## α-cristobalite SiO2(101) with 4.9 F per nm², ligand transfer F* + Al(C2H5)3 → C2H5* + AlF(C2H5)2, which hands C2H5 to a top Si atom (originally bonded to 3 O and 1 F), 1.63 nm² cell
HSE06-D3(BJ)//r2SCAN+rVV10 results
remark: not checked against measurements
adsorption energy of the reactant in the initial state, negative when bound: -0.69 eV
ΔE_rxn (separated reactants → separated products): -0.88 eV
reaction energy from the separated reactants to the adsorbed products, before desorption: -1.41 eV
desorption energy of the product molecule: 0.53 eV

## Ta5N6 in P63/mcm, interstitial W atom (W(i))
DFT (r2SCAN) results
remark: not checked against measurements; the ideal crystal is unstable in this method
W defect formation energy (reference: elemental bulk W): 3.55 eV

## solid Al(C8H11N2)2(Me) (C8H11N2 has SMILES CC(C)N=Cc1ccc[n-]1), molecular crystal, space group P21/c, 8 formula units per primitive cell
rev-vdW-DF2 results
mean Al–N bond distance: 2.007 angstrom
mean Al–C bond distance: 1.992 angstrom
closest intermolecular C···H contact: 2.65 angstrom
closest approach of hydrogen atoms in different molecules: 2.08 angstrom
closest approach of carbon atoms in different molecules: 3.51 angstrom
closest intermolecular Al···C contact: 4.10 angstrom

## InGaZnO4 (amorphous, low density, 5.53 g/cm³), O atom (neighbours Ga at 1.88 Å (which has 4 O), In at 2.04 Å (4 O), In at 2.07 Å (5 O); 2.35 Å from the defect) at an O vacancy (charge +2; the missing O was bonded to 2 In and 1 Ga; nearest metals In at 2.1 Å, In at 2.5 Å, Ga at 2.6 Å, Ga at 3.2 Å and Zn at 3.6 Å), 1 eV broadening, energy scale calibrated to ZnO's measured peak
r2SCAN with a full core hole results
remark: not checked against measurements; a learned potential made the glass; includes a lasting rearrangement of the glass
O K-edge absorption cross section at the 1st of 5 peaks: 0.95 Mb
O K-edge XAS intensity at the top of peak 2 of 5 (as a cross section): 1.05 Mb
O K-edge XAS peak height (absolute cross section, 3rd of 5 peaks): 0.67 Mb
cross section at the 4th of 5 maxima in the O K-edge XANES: 0.54 Mb
cross section at the 5th of 5 maxima in the O K-edge XANES: 0.42 Mb